Simulation summary

Q: What does r2SCAN+rVV10 give for MoSSe monolayer (S side down)/hafnium nitride (100)?
A: The unrelaxed work of separation is 1.61 J/m², the spacing is 2.76 Å, the work function of the contact is 2.25 eV and the change of vacuum level on adding the sheet is 1.86 eV.